First-principles data

C14H10CdN6O6 (space group C2/c, #15) by r2SCAN+rVV10 → number of electrons in occupied 2p states per N atom 2.9, band center ε_2p − E_VBM of occupied N states -5.06 eV, number of electrons in occupied 1s states per H atom 0.7, band center ε_1s − E_VBM of occupied H states -5.98 eV
CuMnO3F (space group C2/m) by r2SCAN+U → number of electrons in occupied 2p states per F atom 5.6, E_F-referenced center of mass of the occupied F 2p partial DOS -3.97 eV